Calculated properties

| crystal | case | functional | remark | result |
|---|---|---|---|---|
| vapor-phase conversion of WH(CH3)5 and BH3 into WH2(CH3)4 and BH2CH3 by exchange of ligands | - | collision theory for hard spheres 5 Å across | not checked against measurements; no saddle was found, and the real rate may be far lower | upper bound on log10 k_HPL at 100 °C (k in cm³/molecule/s) -9.2; upper bound on log10 k_HPL at 200 °C (k in cm³/molecule/s) -9.2; upper bound on log10 k_HPL at 300 °C (k in cm³/molecule/s) -9.1; upper bound on log10 k_HPL at 400 °C (k in cm³/molecule/s) -9.1 |
| the gas-phase ligand exchange MoH(O)2Cl + BH3 → MoH2(O)2 + BH2Cl | - | collision-limit rate theory on PBE0-D3(BJ)//ωB97X-D3(BJ) | not checked against measurements; no saddle was found, and the real rate may be far lower; the pair may be trapped as a complex | upper bound on log10 k_HPL at 100 °C (k in cm³/molecule/s) -16.1; upper bound on log10 k_HPL at 200 °C (k in cm³/molecule/s) -14.6; upper bound on log10 k_HPL at 300 °C (k in cm³/molecule/s) -13.6; upper bound on log10 k_HPL at 400 °C (k in cm³/molecule/s) -12.9 |
| the gas-phase protolysis CuCl + CH3CH2OH → Cu(CH3CH2O) + HCl | - | collision-limit rate theory on r2SCAN-D4//ωB97X-D3(BJ) | the same calculation in ωB97M-V missed its lab check on rates; no saddle was found, and the real rate may be far lower; the pair may be trapped as a complex | upper bound on log10 k_HPL at 100 °C (k in cm³/molecule/s) -24.6; upper bound on log10 k_HPL at 200 °C (k in cm³/molecule/s) -21.4; upper bound on log10 k_HPL at 300 °C (k in cm³/molecule/s) -19.3; upper bound on log10 k_HPL at 400 °C (k in cm³/molecule/s) -17.8 |
| vapor-phase conversion of TiH2Br2 and BH3 into TiH3Br and BH2Br by exchange of ligands | - | collision-limit rate theory on PW6B95-D3(BJ)//ωB97X-D3(BJ) | not checked against measurements; no saddle was found, and the real rate may be far lower; the pair may be trapped as a complex | upper bound on log10 k_HPL at 100 °C (k in cm³/molecule/s) -25.6; upper bound on log10 k_HPL at 200 °C (k in cm³/molecule/s) -22.0; upper bound on log10 k_HPL at 300 °C (k in cm³/molecule/s) -19.6; upper bound on log10 k_HPL at 400 °C (k in cm³/molecule/s) -17.9 |
| gas-phase oxidative addition Ru(PhEt) + SiHCl3 → RuH(SiCl3)(PhEt) | PhEt: ethylbenzene | collision theory for hard spheres 5 Å across | not checked against measurements; no saddle was found, and the real rate may be far lower; needs a change of spin, so may be far slower; may be far slower at low pressure | decadic logarithm of an upper limit on the high-pressure rate constant k_∞ (cm³ molecule⁻¹ s⁻¹) on the singlet potential energy surface at 100 °C -9.6; decadic logarithm of an upper limit on the high-pressure rate constant k_∞ (cm³ molecule⁻¹ s⁻¹) on the singlet potential energy surface at 200 °C -9.6; decadic logarithm of an upper limit on the high-pressure rate constant k_∞ (cm³ molecule⁻¹ s⁻¹) on the singlet potential energy surface at 300 °C -9.5; decadic logarithm of an upper limit on the high-pressure rate constant k_∞ (cm³ molecule⁻¹ s⁻¹) on the singlet potential energy surface at 400 °C -9.5 |
| vapor-phase conversion of TiH2F2 and BH3 into TiH3F and BH2F by exchange of ligands | - | collision-limit rate theory on PBE0-D3(BJ)//ωB97X-D3(BJ) | not checked against measurements; no saddle was found, and the real rate may be far lower; the pair may be trapped as a complex | upper bound on log10 k_HPL at 100 °C (k in cm³/molecule/s) -20.6; upper bound on log10 k_HPL at 200 °C (k in cm³/molecule/s) -18.1; upper bound on log10 k_HPL at 300 °C (k in cm³/molecule/s) -16.4; upper bound on log10 k_HPL at 400 °C (k in cm³/molecule/s) -15.3 |
| the gas-phase oxidative addition RhH(PF3)3 + SiH2Cl2 → RhH2(SiHCl2)(PF3)3 | - | collision-limit rate theory on PBE0-D3(BJ)//ωB97X-D3(BJ) | the same calculation in ωB97M-V missed its lab check on rates; no saddle was found, and the real rate may be far lower; may be far slower at low pressure | upper bound on log10 k_HPL at 100 °C (k in cm³/molecule/s) -9.6; upper bound on log10 k_HPL at 200 °C (k in cm³/molecule/s) -9.6; upper bound on log10 k_HPL at 300 °C (k in cm³/molecule/s) -9.5; upper bound on log10 k_HPL at 400 °C (k in cm³/molecule/s) -9.5 |
| gas-phase ligand exchange ScCp2Cl + Si2H6 → ScHCp2 + SiH3SiH2Cl | - | collision-limit rate theory on PW6B95-D3(BJ)//ωB97X-D3(BJ) | not checked against measurements; no saddle was found, and the real rate may be far lower | upper bound on log10 k_HPL at 100 °C (k in cm³/molecule/s) -27.6; upper bound on log10 k_HPL at 200 °C (k in cm³/molecule/s) -23.6; upper bound on log10 k_HPL at 300 °C (k in cm³/molecule/s) -20.9; upper bound on log10 k_HPL at 400 °C (k in cm³/molecule/s) -19.1 |
| vapor-phase conversion of Ga(C2H5)2(CH3) and Al(CH3)3 into Ga(C2H5)(CH3)2 and Al(C2H5)(CH3)2 by exchange of ligands | - | collision-limit rate theory on CCSD(T)//ωB97X-D3(BJ) | not checked against measurements; no saddle was found, and the real rate may be far lower | upper bound on log10 k_HPL at 100 °C (k in cm³/molecule/s) -9.7; upper bound on log10 k_HPL at 200 °C (k in cm³/molecule/s) -9.6; upper bound on log10 k_HPL at 300 °C (k in cm³/molecule/s) -9.5; upper bound on log10 k_HPL at 400 °C (k in cm³/molecule/s) -9.5 |
| vapor-phase oxidative addition (OA) step Ru(CH2CHCH2)2 + HI → RuH(CH2CHCH2)2I | - | collision theory for hard spheres 5 Å across | not checked against measurements; no saddle was found, and the real rate may be far lower; may be far slower at low pressure | upper bound on log10 k_HPL at 100 °C (k in cm³/molecule/s) -9.6; upper bound on log10 k_HPL at 200 °C (k in cm³/molecule/s) -9.5; upper bound on log10 k_HPL at 300 °C (k in cm³/molecule/s) -9.5; upper bound on log10 k_HPL at 400 °C (k in cm³/molecule/s) -9.5 |
| vapor-phase conversion of Hf(CH3)Cl3 and Al(CH3)3 into Hf(CH3)2Cl2 and Al(CH3)2Cl by exchange of ligands | - | collision-limit rate theory on PBE0-D3(BJ)//ωB97X-D3(BJ) | not checked against measurements; no saddle was found, and the real rate may be far lower | upper bound on log10 k_HPL at 100 °C (k in cm³/molecule/s) -12.1; upper bound on log10 k_HPL at 200 °C (k in cm³/molecule/s) -11.4; upper bound on log10 k_HPL at 300 °C (k in cm³/molecule/s) -10.8; upper bound on log10 k_HPL at 400 °C (k in cm³/molecule/s) -10.5 |
| gas-phase reaction Al(CH3)F2 + Al(CH3)3 ⟶ 2 Al(CH3)2F | - | collision theory for hard spheres 5 Å across | not checked against measurements; no saddle was found, and the real rate may be far lower; the pair may be trapped as a complex | upper bound on log10 k_HPL at 100 °C (k in cm³/molecule/s) -9.4; upper bound on log10 k_HPL at 200 °C (k in cm³/molecule/s) -9.4; upper bound on log10 k_HPL at 300 °C (k in cm³/molecule/s) -9.4; upper bound on log10 k_HPL at 400 °C (k in cm³/molecule/s) -9.3 |
| the gas-phase ligand exchange TiH2Cl2 + SiH4 → TiH3Cl + SiH3Cl | - | collision-limit rate theory on PW6B95-D3(BJ)//ωB97X-D3(BJ) | not checked against measurements; no saddle was found, and the real rate may be far lower; the pair may lose H2 instead; one step's saddle wasn't found in DFT | upper bound on log10 k_HPL at 100 °C (k in cm³/molecule/s) -26.2; upper bound on log10 k_HPL at 200 °C (k in cm³/molecule/s) -22.5; upper bound on log10 k_HPL at 300 °C (k in cm³/molecule/s) -20.1; upper bound on log10 k_HPL at 400 °C (k in cm³/molecule/s) -18.3 |
| gas-phase ligand exchange Cu(dmap)2 + SiH3N(CH3)2 → Cu(N(CH3)2)(dmap) + SiH3OCH(CH2N(CH3)2)(CH3) | dmap: 1-dimethylamino-2-propoxide | collision-limit rate theory on r2SCAN-D4//ωB97X-D3(BJ) | not checked against measurements; no saddle was found, and the real rate may be far lower; a second search found a slower path, over a saddle | upper bound on log10 k_HPL at 100 °C (k in cm³/molecule/s) -13.7; upper bound on log10 k_HPL at 200 °C (k in cm³/molecule/s) -12.4; upper bound on log10 k_HPL at 300 °C (k in cm³/molecule/s) -11.6; upper bound on log10 k_HPL at 400 °C (k in cm³/molecule/s) -11.1 |
| gas-phase reaction Pt(NH2)Cl(CO)2 + NH3 → Pt(NH2)2(CO)2 + HCl | - | collision-limit rate theory on CCSD(T)//ωB97X-D3(BJ) | the same calculation in ωB97M-V missed its lab check on rates; no saddle was found, and the real rate may be far lower | upper bound on log10 k_HPL at 100 °C (k in cm³/molecule/s) -22.0; upper bound on log10 k_HPL at 200 °C (k in cm³/molecule/s) -19.3; upper bound on log10 k_HPL at 300 °C (k in cm³/molecule/s) -17.6; upper bound on log10 k_HPL at 400 °C (k in cm³/molecule/s) -16.4 |
| the gas-phase protolysis InCl3 + HN(CH3)2 → In(N(CH3)2)Cl2 + HCl | - | collision-limit rate theory on r2SCAN-D4//ωB97X-D3(BJ) | the same calculation in ωB97M-V missed its lab check on rates; no saddle was found, and the real rate may be far lower; the pair may be trapped as a complex | upper bound on log10 k_HPL at 100 °C (k in cm³/molecule/s) -22.4; upper bound on log10 k_HPL at 200 °C (k in cm³/molecule/s) -19.8; upper bound on log10 k_HPL at 300 °C (k in cm³/molecule/s) -18.1; upper bound on log10 k_HPL at 400 °C (k in cm³/molecule/s) -16.9 |